Within HSE06, ordered YI₀.₅Cl₂.₅ (Amm2) is found to have a calculated band gap of 3.59 eV.

Within PBEsol, CaCoSi (P4/nmm) is found to have a calculated band gap of 0.00 eV.

Within HSEsol, Cu₂SiH₂S₄ (Fmm2) is found to have a calculated band gap of 2.78 eV.

Within GW (G0W0@r2SCAN), KAg₂TaS₄ (Ama2) (start: r²SCAN) is found to have a calculated band gap of 3.36 eV.

Within r2SCAN+rVV10, K₂CuZnSb₂ (P6̄m2) is found to have a calculated band gap of 0.00 eV.

dirubidium peroxide (Immm) was studied in an optimally tuned hybrid with spin-orbit coupling, where its calculated band gap equals 5.32 eV.

MnCrSbO₆ (P4̄2₁m) was studied in r²SCAN, where its calculated band gap equals 0.00 eV.

KBaNb₂Se₆ (P6̄m2) was studied in r2SCAN+rVV10, where its calculated band gap equals 0.00 eV.